Simulation summary

formula; case; theory; remark; result
interstitial O in a stack of orthorhombic Hf0.5Zr0.5O2 between TiN(111) electrodes; 6.7 Å from the electrode's outer plane at interface 1, in the orthorhombic Hf0.5Zr0.5O2, 6.3×10¹³ per cm²; HSE06; "one site in one model; the defect moves or rebonds away from this site; run without spin"; "equilibrium defect charge state at the electrode's Fermi level 0.00 e; number of electrons transferred from the defect to the electrode (Bader) -0.02; d_min of the O atom (bond to Zr) 2.04 Å; QTAIM atomic charge of O -1.37 e"
single P-for-Ir substitution 3.5 Å under the terminating Si plane of IrSi(011); axes b < a < c; BEEF-vdW on rescaled rev-vdW-DF2 geometries; "the same calculation in rev-vdW-DF2 missed its lab check on pure metals; a whole plane shifted sideways, so it may depend on the slab's size"; reaction energy of P-for-Ir substitution by PH₃ gas, with 3/2 H₂(g) and solid Ir as by-products 1.88 eV